First-principles data

germanium telluride, two-dimensional (2D) nanosheet, -3% in-plane biaxial strain
functional: HSE06@PBE
IP: 3.63 eV

In₂TeSe, two-dimensional (2D) nanosheet
functional: SCAN
remark: doubtful
IP: 5.85 eV

alpha-lithium aluminate (R-3m), uniaxial strain ε = +1.6% along [1-100]
functional: rigid-ion Morse (force field)
remark: without LO-TO splitting
highest phonon wavenumber at q = 0 (without LO–TO splitting): 842 cm^-1

InSc₃O₆ (R-3)
functional: DFT-PBEsol
atomic volume: 11.9 Å^3/atom

Li₃CaGaTe₄ (P-43m)
functional: DFT-PBEsol
atomic volume: 29.2 Å^3/atom

Pd₄Au₃Ag₂Sn₃ (P-3m1)
functional: rSCAN
D(E) averaged from about 0.4 eV below to about 0.4 eV above EF: 0.376 states/eV per atom

PtRu₂Ni (P-6m2)
functional: PET-OMat-S (machine-learned potential)
elastic constant C44: 80.88 GPa
VRH Poisson's ratio: 0.333
longitudinal sound speed in the polycrystalline material: 5.330 km/s
polycrystalline transverse sound velocity: 2.667 km/s
ΘD (elastic): 373.0 K

LiHgSn (P6₃/mmc)
functional: DFT-r2SCAN
remark: doubtful: it includes the strain energy of another functional's geometry
E_form: -0.15 eV per atom

zirconium nitride (F-43m)
functional: r²SCAN+rVV10
D(E) averaged from about 0.2 eV below to about 0.2 eV above EF: 0.323 states/eV per atom
avg. Fermi velocity vF: 7.078 10⁵ m/s

Na₃NbO₈ (I-42m), ε_biax = -1% in the (001) plane
functional: DFT-PBE
remark: doubtful
orientationally averaged effective hole mass (harmonic average): 5.760 m_0

Sn2Zn3O5 (R3m)
functional: PBEsol+D3(BJ)
theoretical bandgap: 0.00 eV

GeBi2Sb2Te7 (P-3m1), +0.5% biaxial strain in the (0001) plane
functional: rev-vdW-DF2
unit-cell edge length a: 4.369 angstrom
unit-cell edge length c: 23.62 angstrom
crystal density: 6.920 g/cm^3
avg. NN distance rNN: 3.065 angstrom
shortest Sb–neighbor distance in the first coordination shell: 3.036 angstrom
first-shell Sb bond distance (max.): 3.205 angstrom

Cr2MnP3 (P-3m1)
functional: DFT (LDA)
D(E) averaged from about 0.4 eV below to about 0.4 eV above EF: 0.783 states/eV per atom
highest spin moment of any atom: 0.000 μB

W₆FeNi (Pm-3)
functional: SevenNet-l3i5 (machine-learned potential)
VRH shear modulus G: 87.36 GPa
Hill-averaged Young's modulus: 232.6 GPa
elastic constant C11: 436.0 GPa
elastic constant C12: 126.1 GPa
elastic constant C44: 58.35 GPa
VRH Poisson's ratio: 0.331

Zr₆FeTe₂ (P-62m), +0.75% [0001]/[11-20] shear strain
functional: DFT-r2SCAN
D(E) averaged from about 0.2 eV below to about 0.2 eV above EF: 0.791 states/eV per atom
strain energy: 0.295 meV/atom
shear stress σs: 0.587 GPa

cinnabar-type mercury selenide (P3₂21)
functional: DFT-HSE06
theoretical minimum direct band gap: 1.276 eV
experimental value: HgSe (F-43m): band gap 0.0 eV (zero-gap material)